DFT results

Task: estimate the r2SCAN result for a tantalum substitutional on hafnium neighboring a lanthanum substitutional on hafnium (Ta_Hf–La_Hf) in ordered Hf₀.₅Zr₀.₅O₂ (Pc, No. 7) (ordered phase of the alloy, minimum-energy defect configuration at each q) (remark: not checked against measurements).
Answer: Ω_rel at q = 0 11.1 Å³, formation energy sensitivity to equibiaxial tensile strain in the (001) plane for the defect with charge 0, ∂E_form/∂ε -207 meV/% and strain derivative of the defect formation energy under uniaxial tension along [100], charge state 0 -62 meV/%

Q: What does r2SCAN give for a zinc substitutional on gallium neighboring a calcium substitutional on gallium (Zn_Ga–Ca_Ga) in monoclinic Ga₂O₃ (lowest-energy configuration for each charge state) (remark: the pair may not be bound; not checked against measurements)?
A: The relaxation volume for q = -2, EF at the VBM is 16.2 Å³, the relaxation volume in charge state -2 with the Fermi level at the conduction band minimum is 1.7 Å³, the ∂E^f/∂ε_biax, (001) plane, tensile ε > 0, q = -2, EF = VBM is -274 meV/% and the dE_f/dε (uniaxial stress ∥ [100], tensile ε > 0, q = -2, EF = E_VBM) is -61 meV/%.

Q: What does DD-r2SCAN give for the aluminum vacancy neighboring a magnesium substitutional on aluminum (V_Al–Mg_Al) in alpha-Al₂O₃ (lowest-energy configuration for each charge state) (remark: the spin is unsure; not checked against measurements)?
A: The relaxation volume for q = -1, EF at the VBM is 6.1 Å³ and the relaxation volume in charge state -1 with the Fermi level at the conduction band minimum is -1.9 Å³.

Q: What does HSE06 give for Au on Si's site next to interstitial Mn in diamond cubic Si (Fd-3m) (in its lowest form at each charge)?
A: The Ω_rel at q = 0 is 12.4 Å³, the lower bound over defect orientations of the formation energy change per unit tensile biaxial strain in the (001) plane, defect charge 0 is -114 meV/%, the largest (most positive or least negative) strain derivative of the formation energy among defect orientations, (001) biaxial tension, q = 0 is -59 meV/%, the strain derivative of the defect formation energy for uniaxial stress along [110] (tensile strain positive), charge state 0, minimum over defect orientations is -74 meV/% and the highest slope of formation energy vs. tensile strain among defect orientations, uniaxial stress along [110], charge 0 is 20 meV/%.

Task: estimate the PBEsol result for Ti on Nb's site next to a vacancy of Nb in Nb (Im-3m) (in the lowest form on its migration path) (remark: a rival form or path lies close; this method missed its lab check).
Answer: V_rel -8.7 Å³

Task: estimate the HSE06 result for the phosphorus vacancy neighboring a magnesium substitutional on indium (V_P–Mg_In) in zinc-blende InP (F4̄3m, No. 216) (lowest-energy configuration for each charge state).
Answer: relaxation volume for q = +2, EF at the VBM 22.2 Å³, relaxation volume in charge state +2 with the Fermi level at the conduction band minimum 50.6 Å³, ∂E^f/∂ε_biax, (001) plane, tensile ε > 0, q = +2, EF = VBM -89 meV/%, dE_f/dε for uniaxial stress ∥ [110] (ε > 0 in tension, q = +2, EF = E_VBM, min. over orientations) -52 meV/% and formation energy change per unit tensile strain under [110] uniaxial stress, highest value over orientations, q = +2, EF at the valence band maximum -37 meV/%

Q: What does DD-r2SCAN give for a nitrogen substitutional on carbon neighboring a boron substitutional on silicon (N_C–B_Si) in 4H-SiC (lowest-energy configuration for each charge state) (remark: not checked against measurements)?
A: The Ω_rel at q = 0 is -7.0 Å³, the formation energy sensitivity to equibiaxial tensile strain in the (001) plane for the defect with charge 0, ∂E_form/∂ε is 304 meV/% and the strain derivative of the defect formation energy under uniaxial tension along [100], charge state 0 is 121 meV/%.

Q: What does r2SCAN give for diffusion of interstitial nitrogen in WC (P6̄m2, No. 187) (in its stable configuration N displaces C and occupies its site, at the highest-energy transition state for 3D diffusion, N coordinated by 1 C and 1 W) (remark: rough, from a coarse k-mesh)?
A: The V_rel is 9.1 Å³.

Q: What does DD-r2SCAN give for Ga on Ge's site next to Sb on Ge's site in rutile GeO2 (P42/mnm) (in its lowest form at each charge) (remark: not checked against measurements)?
A: The Ω_rel at q = 0 is 8.8 Å³, the formation energy sensitivity to equibiaxial tensile strain in the (001) plane for the defect with charge 0, ∂E_form/∂ε is -160 meV/% and the strain derivative of the defect formation energy under uniaxial tension along [100], charge state 0 is -42 meV/%.

Q: What does HSE06 give for interstitial vanadium (V, which isn't a vacancy) in rutile SnO2 (P42/mnm) (in the lowest form on its migration path) (remark: not checked against measurements)?
A: The relaxation volume for q = +3, EF at the VBM is 10.6 Å³ and the relaxation volume in charge state +3 with the Fermi level at the conduction band minimum is 37.0 Å³.

Q: What does HSE06 give for Sc on Hf's site next to interstitial Cu in monoclinic HfO2 (P21/c) (in its lowest form at each charge) (remark: not checked against measurements)?
A: The relaxation volume for q = +2, EF at the VBM is 6.1 Å³, the relaxation volume in charge state +2 with the Fermi level at the conduction band minimum is 6.2 Å³, the ∂E^f/∂ε_biax, (001) plane, tensile ε > 0, q = +2, EF = VBM is -110 meV/% and the dE_f/dε (uniaxial stress ∥ [100], tensile ε > 0, q = +2, EF = E_VBM) is -50 meV/%.

Task: estimate the r2SCAN result for an yttrium substitutional on aluminum neighboring a carbon substitutional on nitrogen (Y_Al–C_N) in wurtzite AlN (lowest-energy configuration for each charge state) (remark: not checked against measurements).
Answer: Ω_rel at q = 0 15.6 Å³, formation energy sensitivity to equibiaxial tensile strain in the (001) plane for the defect with charge 0, ∂E_form/∂ε -418 meV/% and strain derivative of the defect formation energy under uniaxial tension along [100], charge state 0 -149 meV/%

Q: What does HSE06 give for Si on C's site next to interstitial C in C (Fd-3m) (in its lowest form at each charge)?
A: The relaxation volume for q = -2, EF at the VBM is 19.1 Å³, the relaxation volume in charge state -2 with the Fermi level at the conduction band minimum is 17.3 Å³, the minimum dE_f/dε over defect orientations for biaxial tensile strain in the (001) plane, q = -2, EF at the VBM is -1236 meV/%, the (dE_f/dε_∥)_max over orientations, (001) biaxial strain, tension positive, q = -2, EF = E_VBM is -483 meV/%, the dE_f/dε for uniaxial stress ∥ [110] (ε > 0 in tension, q = -2, EF = E_VBM, min. over orientations) is -689 meV/% and the formation energy change per unit tensile strain under [110] uniaxial stress, highest value over orientations, q = -2, EF at the valence band maximum is -194 meV/%.

Task: estimate the HSE06 result for a tin substitutional on gallium neighboring an iron substitutional on gallium (Sn_Ga–Fe_Ga) in wurtzite GaN (lowest-energy configuration for each charge state) (remark: not checked against measurements).
Answer: relaxation volume for q = +1, EF at the VBM 7.6 Å³, relaxation volume in charge state +1 with the Fermi level at the conduction band minimum 13.7 Å³, ∂E^f/∂ε_biax, (001) plane, tensile ε > 0, q = +1, EF = VBM -179 meV/%, dE_f/dε for uniaxial stress ∥ [100] (ε > 0 in tension, q = +1, EF = E_VBM, min. over orientations) -61 meV/% and formation energy change per unit tensile strain under [100] uniaxial stress, highest value over orientations, q = +1, EF at the valence band maximum -60 meV/%

Q: What does DD-r2SCAN give for B on Si's site next to S on O's site in α-quartz SiO2 (P3221) (in its lowest form at each charge) (remark: not checked against measurements)?
A: The relaxation volume for q = -1, EF at the VBM is 7.4 Å³, the relaxation volume in charge state -1 with the Fermi level at the conduction band minimum is -13.2 Å³, the ∂E^f/∂ε_biax, (001) plane, tensile ε > 0, q = -1, EF = VBM is -43 meV/%, the dE_f/dε for uniaxial stress ∥ [100] (ε > 0 in tension, q = -1, EF = E_VBM, min. over orientations) is -40 meV/% and the formation energy change per unit tensile strain under [100] uniaxial stress, highest value over orientations, q = -1, EF at the valence band maximum is 12 meV/%.

Q: What does DD-r2SCAN give for iron in an interstitial position (Feᵢ) in HfSiO₄ (I4₁/amd, No. 141) (in the lowest-energy configuration along its migration path) (remark: not checked against measurements)?
A: The Ω_rel at q = 0 is 8.3 Å³.

Task: estimate the DD-r2SCAN result for technetium substituting for gallium in zinc-blende AsGa (lowest-energy configuration for each charge state).
Answer: Ω_rel at q = 0 -1.6 Å³, formation energy sensitivity to equibiaxial tensile strain in the (001) plane for the defect with charge 0, ∂E_form/∂ε 8 meV/% and strain derivative of the defect formation energy under uniaxial tension along [110], charge state 0 4 meV/%

Q: What does HSE06 give for a germanium substitutional on zinc (Ge_Zn) in zinc-blende ZnSe (F4̄3m, No. 216) (lowest-energy configuration for each charge state) (remark: not checked against measurements)?
A: The Ω_rel at q = 0 is 15.7 Å³, the formation energy sensitivity to equibiaxial tensile strain in the (001) plane for the defect with charge 0, ∂E_form/∂ε is -52 meV/% and the strain derivative of the defect formation energy under uniaxial tension along [110], charge state 0 is -26 meV/%.

Q: What does r2SCAN give for a bismuth substitutional on yttrium (Bi_Y) in cubic Y₂O₃ (lowest-energy configuration for each charge state) (remark: not checked against measurements)?
A: The relaxation volume for q = +2, EF at the VBM is -1.9 Å³, the relaxation volume in charge state +2 with the Fermi level at the conduction band minimum is 6.8 Å³, the ∂E^f/∂ε_biax, (001) plane, tensile ε > 0, q = +2, EF = VBM is 18 meV/%, the dE_f/dε for uniaxial stress ∥ [110] (ε > 0 in tension, q = +2, EF = E_VBM, min. over orientations) is -1 meV/% and the formation energy change per unit tensile strain under [110] uniaxial stress, highest value over orientations, q = +2, EF at the valence band maximum is 15 meV/%.

Q: What does r2SCAN give for N trapped at a vacancy of Ti in RuTi (Pm3̄m, No. 221) (N surrounded by 1 Ru and 4 Ti, one Ru atom transferred from the Ru to the Ti sublattice) (remark: rough, from a coarse k-mesh)?
A: The V_rel is -2.1 Å³.

Q: What does HSEsol give for hydrogen in an interstitial position neighboring a calcium substitutional on lanthanum (Hᵢ–Ca_La) in rhombohedral LaAlO₃ (lowest-energy configuration for each charge state) (remark: rough, as the host's stress is far from linear; not checked against measurements)?
A: The relaxation volume for q = +1, EF at the VBM is 1.8 Å³ and the relaxation volume in charge state +1 with the Fermi level at the conduction band minimum is 0.0 Å³.

Q: What does DD-r2SCAN give for Li on Be's site next to Li on Be's site in wurtzite BeO (P63mc) (in its lowest form at each charge) (remark: not checked against measurements)?
A: The relaxation volume for q = +1, EF at the VBM is 11.9 Å³, the relaxation volume in charge state +1 with the Fermi level at the conduction band minimum is 20.1 Å³, the ∂E^f/∂ε_biax, (001) plane, tensile ε > 0, q = +1, EF = VBM is -176 meV/%, the dE_f/dε for uniaxial stress ∥ [100] (ε > 0 in tension, q = +1, EF = E_VBM, min. over orientations) is -132 meV/% and the formation energy change per unit tensile strain under [100] uniaxial stress, highest value over orientations, q = +1, EF at the valence band maximum is 44 meV/%.

Task: estimate the r2SCAN result for a silicon substitutional on lanthanum neighboring a hafnium substitutional on lanthanum (Si_La–Hf_La) in hexagonal La₂O₃ (lowest-energy configuration for each charge state) (remark: not checked against measurements).
Answer: relaxation volume for q = +2, EF at the VBM -7.8 Å³, relaxation volume in charge state +2 with the Fermi level at the conduction band minimum -7.2 Å³, ∂E^f/∂ε_biax, (001) plane, tensile ε > 0, q = +2, EF = VBM 459 meV/%, dE_f/dε for uniaxial stress ∥ [100] (ε > 0 in tension, q = +2, EF = E_VBM, min. over orientations) 79 meV/% and formation energy change per unit tensile strain under [100] uniaxial stress, highest value over orientations, q = +2, EF at the valence band maximum 93 meV/%

Q: What does HSE06 give for an yttrium substitutional on zirconium neighboring a germanium substitutional on zirconium (Y_Zr–Ge_Zr) in monoclinic ZrO₂ (lowest-energy configuration for each charge state) (remark: not checked against measurements)?
A: The relaxation volume for q = -1, EF at the VBM is 2.2 Å³, the relaxation volume in charge state -1 with the Fermi level at the conduction band minimum is 2.8 Å³, the ∂E^f/∂ε_biax, (001) plane, tensile ε > 0, q = -1, EF = VBM is 35 meV/% and the dE_f/dε (uniaxial stress ∥ [100], tensile ε > 0, q = -1, EF = E_VBM) is -43 meV/%.